tetragonal LiIn₃As₂Se₂ (P4̄m2) / r²SCAN / volume: 27.3 Å³/atom
cubic PtAg₃ (Pm3̄m), +0.75% (001) biaxial strain / r²SCAN / volume: 16.7 Å³/atom
h-BN (P6₃/mmc), (0001) biaxial strain, ε_∥ = -4.5%, ε_⊥ = 0 / GFN1-xTB (tight binding) / E_strained − E_unstrained: 144.9 meV/atom / average in-plane stress (tensile positive): -63.34 GPa
Cd4Hg3SeTe6 (R3m) / PET-MAD-S 1.6 (machine-learned potential) / volume: 34.4 Å³/atom
cubic GeTiO₃ / mBJ / direction-averaged hole mass m_h (harmonic mean): 0.514 m_0
tetragonal ordered Cd₀.₅Zn₀.₅S (P4̄m2) / GGA-PBEsol (remark: without LO-TO splitting) / top zone-centre optical mode: 307 cm-1
rhombohedral RbIF₂ (R3̄m), in the CsIF₂ lattice / GGA-PBEsol / theoretical E_gap: 2.58 eV
As (Pm-3m) / PBE+D3(BJ) / bulk modulus: 90 GPa [measured: As (R-3m): bulk modulus 59 GPa]
orthorhombic ordered Sn₀.₂₅Si₀.₇₅O₂ (Pmm2), +2% uniaxial deformation along [001] / GGA-PBE / volume: 9.2 Å³/atom
A-La₂O₃, +2% uniaxial deformation along [11̄00] / GGA-PBEsol (remark: doubtful) / direction-averaged hole mass m_h (harmonic mean): 1.454 m_0
AgCu2Sn (F-43m) / LDA / E_f: 0.12 eV per atom
HgI₂, 2D sheet / r²SCAN / m_e*: 0.46 m_0
rhombohedral LiAsNF (R3m) / HSE06@PBE / theoretical E_gap: 2.54 eV
GaInAl2N4 (P4/mmm), at 8 GPa / GGA-PBEsol / m_e*: 0.27 m_0
monoclinic Ge₁₁Si₃ (Cm) / GGA-PBEsol / direction-averaged hole mass m_h (harmonic mean): 0.077 m_0
monoclinic ordered Ge₀.₅Si₀.₅O₂ (P2/c), +1% (001) biaxial strain / GGA-PBE / longest Ge–neighbour distance in the first coordination sphere: 2.002 Å / ε_zz (z normal to the (001) plane): -0.584 %
cubic Ba₂ZrSnO₆ (Fm3̄m) / GGA-PBE / wavenumber of the lowest-lying optical phonon at the Brillouin zone centre (negative if imaginary): 68.11 cm-1 / average high-frequency dielectric constant: 4.632 / orientationally averaged refractive index in the long-wavelength limit: 2.152 / extraordinary minus ordinary refractive index: 0.000
cubic Laves phase LuAl2 (Fd-3m), -0.75% biaxial strain in the (001) plane / GGA-PBEsol / N(E) within ~0.2 eV of E_F: 0.588 states/eV per atom
monoclinic PtPdNi₂Ge₄ (Pm) / PET-OMat-S (machine-learned potential) (remark: without LO-TO splitting) / top zone-centre optical mode: 252 cm-1
trigonal AlNbTe₂ (P3̄m1) / GGA-PBE / volume: 24.1 Å³/atom
monoclinic ordered InP₀.₂₅As₀.₂₅Sb₀.₅ (Cm), +1% (001) biaxial strain / GGA-PBEsol / volume: 30.9 Å³/atom
Bi2Te2Se, sheet / GGA-PBE / ionization energy: 5.45 eV
tetragonal LaYAl₂O₆ (I4̄2m) / GGA-PBEsol / lattice parameter along the a axis: 5.257 Å / cell length c: 7.538 Å / volumetric mass density: 6.021 g/cm^3 / avg. NN distance r_NN: 1.993 Å
AuSn3 (Pm-3m) / GGA-PBE (remark: without LO-TO splitting) / top zone-centre optical mode: 110 cm-1